{"compound": "Zn₂BiSb₃", "space_group": "P4₁", "method": "r²SCAN", "shear modulus μ [GPa]": 22, "modulus of elasticity in tension [GPa]": 56}
{"compound": "Nb₅C₄N", "space_group": "C2/m", "method": "r²SCAN", "shear modulus μ [GPa]": 197, "modulus of elasticity in tension [GPa]": 486}
{"compound": "Os₁₁IrSi₁₂", "space_group": "P1", "method": "r²SCAN", "shear modulus μ [GPa]": 66, "modulus of elasticity in tension [GPa]": 178}
{"compound": "Zn₂InNS₂", "space_group": "Cmc2₁", "method": "r²SCAN+rVV10", "shear modulus μ [GPa]": 40, "modulus of elasticity in tension [GPa]": 104}